Relaxed structures from a DFT study of the reaction C12H28NSi* → CH2* + C11H26NSi* at a full inhibitor layer of (dimethylamino)dimethyl(octyl)silane (bound by SiMe2(nOct)(NMe2) → SiC12H28N* + ½ H2; 1.9 per nm²) on bare Ru(0001)

They can include metastable forms and reference structures, such as a clean host or a free molecule. Learned potentials proposed many of the starting structures, and made any amorphous part.

A slab (C36H84N3Ru100Si3), relaxed in r2SCAN+rVV10 with the first 50 atoms held:
226
Lattice="13.485 0 0 -6.7425 11.6784 0 0 0 32.5" pbc="T T F"
Ru 0 1.557 6
Ru 2.697 1.557 6
Ru 5.394 1.557 6
Ru 8.091 1.557 6
Ru 10.788 1.557 6
Ru -1.349 3.893 6
Ru 1.348 3.893 6
Ru 4.045 3.893 6
Ru 6.742 3.893 6
Ru 9.439 3.893 6
Ru -2.697 6.229 6
Ru 0 6.229 6
Ru 2.697 6.229 6
Ru 5.394 6.229 6
Ru 8.091 6.229 6
Ru -4.046 8.564 6
Ru -1.349 8.564 6
Ru 1.348 8.564 6
Ru 4.045 8.564 6
Ru 6.742 8.564 6
Ru -5.394 10.9 6
Ru -2.697 10.9 6
Ru 0 10.9 6
Ru 2.697 10.9 6
Ru 5.394 10.9 6
Ru 1.348 0.779 8.126
Ru 4.045 0.779 8.126
Ru 6.742 0.779 8.126
Ru 9.439 0.779 8.126
Ru 12.136 0.779 8.126
Ru 0 3.114 8.126
Ru 2.697 3.114 8.126
Ru 5.394 3.114 8.126
Ru 8.091 3.114 8.126
Ru 10.788 3.114 8.126
Ru -1.349 5.45 8.126
Ru 1.348 5.45 8.126
Ru 4.045 5.45 8.126
Ru 6.742 5.45 8.126
Ru 9.439 5.45 8.126
Ru -2.697 7.786 8.126
Ru 0 7.786 8.126
Ru 2.697 7.786 8.126
Ru 5.394 7.786 8.126
Ru 8.091 7.786 8.126
Ru -4.046 10.121 8.126
Ru -1.349 10.121 8.126
Ru 1.348 10.121 8.126
Ru 4.045 10.121 8.126
Ru 6.742 10.121 8.126
Ru 5.386 1.552 10.21
Ru 8.095 1.558 10.24
Ru 10.787 1.554 10.246
Ru 1.342 3.889 10.24
Ru -0.002 6.209 10.242
Ru 2.701 6.225 10.234
Ru 1.363 8.564 10.233
Ru 4.065 8.564 10.232
Ru -5.378 10.9 10.243
Ru 2.702 10.889 10.241
Ru 5.384 10.895 10.216
Ru -0.015 1.56 10.26
Ru 2.701 1.562 10.25
Ru -1.339 3.905 10.256
Ru 4.033 3.897 10.273
Ru 6.738 3.889 10.259
Ru 9.435 3.892 10.252
Ru -2.697 6.233 10.259
Ru 5.393 6.236 10.259
Ru 8.087 6.224 10.25
Ru -4.045 8.559 10.256
Ru -1.362 8.575 10.26
Ru 6.742 8.551 10.256
Ru -2.691 10.898 10.264
Ru -0.008 10.894 10.264
Ru 12.098 0.737 12.291
Ru 1.396 0.772 12.275
Ru 6.762 0.787 12.298
Ru 9.417 0.785 12.284
Ru 2.69 3.138 12.302
Ru 5.364 3.115 12.335
Ru 8.129 3.131 12.3
Ru 10.75 3.115 12.283
Ru 4.08 5.415 12.305
Ru 6.745 5.414 12.291
Ru 9.428 5.44 12.301
Ru -1.403 5.453 12.315
Ru -2.726 7.777 12.297
Ru 0.014 7.778 12.283
Ru 2.639 7.758 12.32
Ru 8.124 7.773 12.292
Ru -4.054 10.128 12.289
Ru 6.772 10.125 12.283
Ru 1.397 10.154 12.286
Ru 4.039 0.78 12.357
Ru -0.025 3.067 12.384
Ru 5.398 7.751 12.394
Ru -1.36 10.119 12.395
Ru 4.055 10.106 12.35
Ru 1.327 5.437 12.512
C 1.444 7.039 13.811
C 5.341 1.397 13.973
H 0.353 7.481 14.026
C 5.403 10.64 13.975
H 6.487 1.163 14.109
H 6.571 10.471 14.084
H 5.291 2.45 14.368
H 5.299 11.674 14.38
N -0.165 2.973 14.594
Si 0.521 4.69 14.63
H 11.269 3.509 14.719
H -1.799 5.813 14.691
H 7.27 6.557 14.743
N 5.557 7.795 14.731
H 7.629 8.299 14.724
H 0.421 0.954 14.782
H 1.741 2.127 14.828
N -1.319 10.247 14.763
H 11.599 1.788 14.914
H 1.782 7.056 14.853
H -1.822 8.207 14.915
H 0.416 9.064 14.895
H 0.729 10.799 14.859
H 5.108 5.75 14.993
H 3.705 6.828 15.032
H 2.578 9.051 15.019
H -3.201 9.3 15.006
C 0.713 1.947 15.145
C -1.511 2.788 15.147
C 6.957 7.533 15.133
C 0.059 10.027 15.249
H -4.362 11.414 15.2
Si 4.847 0.197 15.321
C 4.741 6.724 15.339
C -2.163 9.167 15.312
Si 4.987 9.421 15.314
C -0.946 5.645 15.369
H 2.798 4.865 15.649
H -0.614 6.626 15.71
C 3.209 9.415 15.828
C 3.103 0.055 15.953
H 2.923 10.453 16.028
C 1.804 4.674 16.067
H 0.669 1.934 16.245
H -1.506 2.912 16.24
H -1.342 5.119 16.241
H 7.063 7.519 16.227
H 0.107 10.03 16.346
H 2.796 1.024 16.351
H 4.807 6.754 16.438
H -2.102 9.134 16.409
H 6.91 0.823 16.523
H 5.026 2.729 16.521
H 1.863 3.663 16.485
H 7.063 9.962 16.553
H 12.168 0.285 16.687
H 3.04 8.829 16.734
C 5.859 0.737 16.825
C 6.006 9.877 16.838
H -3.651 11.025 16.788
H 1.542 6.674 16.872
H -3.297 6.885 16.954
C 1.527 5.637 17.228
C 5.381 2.099 17.35
H 7.975 5.563 17.255
H 7.334 2.97 17.431
C 5.551 11.2 17.466
H 5.614 4.769 17.557
H 0.517 5.475 17.621
H 5.962 9.08 17.594
H -0.906 11.673 17.631
H 4.562 11.077 17.922
H 0.769 0.186 18.027
H 4.511 1.964 18.004
H 3.536 5.648 17.998
C -3.124 6.798 18.03
C 6.46 2.887 18.087
H -2.473 5.933 18.183
H -0.856 2.104 18.348
H 8.892 4.532 18.33
C 8.251 5.421 18.308
H 1.879 10.484 18.276
C 2.521 5.478 18.374
H -2.577 7.685 18.358
C 13.274 0.055 18.504
C 5.968 4.276 18.471
H 1.82 8.209 18.492
H 2.498 4.433 18.708
H 8.436 7.529 18.67
C 9.051 6.627 18.784
H 3.52 8.002 18.884
H 6.788 2.335 18.977
C -0.647 1.37 19.137
H 5.091 4.177 19.12
C 6.994 5.182 19.14
H 8.817 0.308 19.17
H 6.518 6.149 19.346
C 2.502 7.874 19.28
C 1.807 10.932 19.269
H 6.676 10.98 19.288
H 1.32 2.14 19.541
C 2.264 6.396 19.566
H 0.758 10.886 19.577
H 11.89 1.222 19.67
H 1.234 6.256 19.915
H 9.248 6.53 19.858
H 3.745 10.278 19.952
C 0.392 1.943 20.093
H -0.289 3.988 20.053
H 7.278 4.772 20.117
C 2.7 10.222 20.281
H 2.91 6.094 20.4
C 2.334 8.757 20.511
H 0.644 1.186 20.846
C -0.059 3.215 20.798
H 1.296 8.691 20.863
H 1.887 4.011 21.237
H 2.654 10.755 21.235
H -0.998 3.018 21.331
H 2.955 8.356 21.32
C 0.973 3.752 21.783
H 0.186 5.772 21.899
H 1.251 2.952 22.479
C 0.478 4.959 22.567
H -0.396 4.699 23.17
H 1.245 5.344 23.241

A slab (C36H84N3Ru100Si3), relaxed in r2SCAN+rVV10 with the first 50 atoms held:
226
Lattice="13.485 0 0 -6.7425 11.6784 0 0 0 32.5" pbc="T T F"
Ru 0 1.557 6
Ru 2.697 1.557 6
Ru 5.394 1.557 6
Ru 8.091 1.557 6
Ru 10.788 1.557 6
Ru -1.349 3.893 6
Ru 1.348 3.893 6
Ru 4.045 3.893 6
Ru 6.742 3.893 6
Ru 9.439 3.893 6
Ru -2.697 6.229 6
Ru 0 6.229 6
Ru 2.697 6.229 6
Ru 5.394 6.229 6
Ru 8.091 6.229 6
Ru -4.046 8.564 6
Ru -1.349 8.564 6
Ru 1.348 8.564 6
Ru 4.045 8.564 6
Ru 6.742 8.564 6
Ru -5.394 10.9 6
Ru -2.697 10.9 6
Ru 0 10.9 6
Ru 2.697 10.9 6
Ru 5.394 10.9 6
Ru 1.348 0.779 8.126
Ru 4.045 0.779 8.126
Ru 6.742 0.779 8.126
Ru 9.439 0.779 8.126
Ru 12.136 0.779 8.126
Ru 0 3.114 8.126
Ru 2.697 3.114 8.126
Ru 5.394 3.114 8.126
Ru 8.091 3.114 8.126
Ru 10.788 3.114 8.126
Ru -1.349 5.45 8.126
Ru 1.348 5.45 8.126
Ru 4.045 5.45 8.126
Ru 6.742 5.45 8.126
Ru 9.439 5.45 8.126
Ru -2.697 7.786 8.126
Ru 0 7.786 8.126
Ru 2.697 7.786 8.126
Ru 5.394 7.786 8.126
Ru 8.091 7.786 8.126
Ru -4.046 10.121 8.126
Ru -1.349 10.121 8.126
Ru 1.348 10.121 8.126
Ru 4.045 10.121 8.126
Ru 6.742 10.121 8.126
Ru 5.386 1.551 10.213
Ru 8.094 1.558 10.241
Ru 10.784 1.554 10.244
Ru -1.339 3.903 10.248
Ru 1.342 3.886 10.237
Ru -0.007 6.209 10.235
Ru 2.702 6.226 10.232
Ru 1.361 8.566 10.232
Ru 4.065 8.564 10.23
Ru -5.379 10.9 10.245
Ru 2.699 10.89 10.243
Ru 5.382 10.896 10.216
Ru -0.014 1.559 10.261
Ru 2.701 1.562 10.252
Ru 4.035 3.896 10.268
Ru 6.739 3.889 10.261
Ru 9.433 3.893 10.255
Ru -2.697 6.231 10.256
Ru 5.393 6.239 10.26
Ru 8.086 6.225 10.251
Ru -4.045 8.559 10.258
Ru -1.361 8.573 10.266
Ru 6.743 8.553 10.258
Ru -2.693 10.896 10.266
Ru -0.011 10.894 10.265
Ru 12.094 0.743 12.293
Ru 1.399 0.772 12.28
Ru 6.755 0.792 12.3
Ru 9.413 0.785 12.284
Ru 2.695 3.127 12.294
Ru 5.366 3.115 12.33
Ru 8.125 3.13 12.302
Ru 10.76 3.119 12.282
Ru 4.085 5.422 12.298
Ru 6.742 5.416 12.293
Ru 9.438 5.443 12.305
Ru -1.404 5.451 12.298
Ru -2.716 7.762 12.302
Ru 0.014 7.763 12.292
Ru 2.644 7.759 12.315
Ru 8.122 7.773 12.297
Ru -4.055 10.129 12.292
Ru 4.047 10.106 12.347
Ru 6.763 10.135 12.283
Ru 1.392 10.155 12.289
Ru 4.044 0.779 12.362
Ru -0.021 3.062 12.389
Ru 5.406 7.765 12.395
Ru -1.365 10.112 12.396
Ru 1.317 5.444 12.471
C 1.483 7.008 13.807
C 5.328 1.364 14.013
H 0.388 7.398 14.049
C 5.352 10.682 13.975
H 6.481 1.178 14.125
H 6.52 10.551 14.081
H 11.948 0.047 14.351
H 5.237 2.41 14.407
N -0.15 2.968 14.599
Si 0.767 4.571 14.619
H 1.524 1.702 14.711
H -2.084 3.827 14.71
H 7.435 6.806 14.66
N 5.618 7.885 14.739
H 7.636 8.572 14.722
H 0.769 10.689 14.707
H 1.863 7.005 14.835
N -1.296 10.199 14.755
H 11.442 2.064 14.852
H -1.75 8.149 14.939
H 0.4 8.971 14.883
H 5.313 5.817 15.003
H -3.156 9.214 15.036
H -0.006 0.929 15.123
H 8.789 2.788 15.101
C -1.519 2.986 15.127
H 3.134 4.884 15.117
H 3.846 6.806 15.091
C 7.044 7.732 15.102
H 2.575 8.988 15.05
C 0.568 1.851 15.215
C 0.097 9.967 15.185
H -4.321 11.311 15.203
H 2.754 3.22 15.295
C -2.111 9.107 15.329
Si 4.968 9.473 15.336
Si 4.877 0.144 15.354
H 9.453 4.992 15.357
H -1.286 5.85 15.389
C 4.897 6.763 15.367
C 2.389 4.221 15.563
C -0.32 5.574 15.822
H 7.771 0.713 15.868
C 3.195 9.363 15.862
H 6.578 3.017 16.029
C -3.619 11.661 15.963
C 8.709 3.116 16.149
H 0.172 6.495 16.143
H 2.852 10.374 16.103
H -1.522 3.074 16.22
C 8.898 4.629 16.234
H 7.915 5.114 16.174
H 7.175 7.67 16.19
H 2.788 0.957 16.325
H 0.748 2.037 16.284
H 0.212 10.042 16.273
H -2.035 9.086 16.427
H 4.991 6.79 16.463
H -3.402 6.996 16.645
H 6.994 10.17 16.589
H 11.912 0.339 16.697
C 7.367 2.635 16.689
H 9.523 2.609 16.687
H -0.515 4.984 16.724
C 7.291 1.113 16.768
H 3.064 8.739 16.752
H -3.641 10.976 16.816
C 5.857 0.571 16.922
C 5.947 9.998 16.868
H 4.572 4.322 17.038
C 2.418 4.4 17.081
H 2.221 5.452 17.322
H 5.257 1.313 17.464
H 10.628 4.648 17.502
C 9.62 5.084 17.496
C 5.374 11.281 17.485
H 7.916 0.776 17.603
H 3.805 2.87 17.639
H 1.612 3.832 17.566
C -3.748 6.599 17.607
H 5.963 9.2 17.623
H -0.903 11.361 17.566
H 7.168 3.067 17.679
C 3.756 3.964 17.679
H 8.742 7.029 17.774
H 4.402 11.071 17.947
H -1.021 2.263 18.042
H 0.554 0.352 18.085
H 9.114 4.687 18.387
C 13.033 0.258 18.515
H -1.787 6.683 18.521
H 5.314 6.079 18.666
H 3.613 6.514 18.653
C -2.802 7.038 18.716
H -2.765 8.126 18.816
C -0.941 1.637 18.939
H 3.857 8.746 19.035
H -0.182 4.324 19.125
C 3.995 4.443 19.109
C 4.362 5.921 19.192
H 11.525 1.565 19.339
H 6.396 11.28 19.388
H 1.003 2.249 19.631
H 4.798 3.854 19.568
H 3.096 4.256 19.709
H -3.113 6.628 19.681
C -0.045 2.347 19.946
C -0.379 3.828 20.085
C 3.974 8.887 20.111
H 0.654 6.437 20.174
H 5.93 7.987 20.21
H -1.454 3.952 20.268
H 4.306 9.916 20.268
C 4.492 6.437 20.619
H 2.986 8.781 20.568
C 4.958 7.889 20.71
H -0.115 1.853 20.922
H 1.466 4.264 21.098
C 0.268 6.051 21.122
H 3.525 6.334 21.128
C 0.408 4.536 21.181
H 5.196 5.798 21.163
H -0.78 6.353 21.194
H 5.131 8.143 21.761
H 0.814 6.541 21.93
H 0.079 4.166 22.159
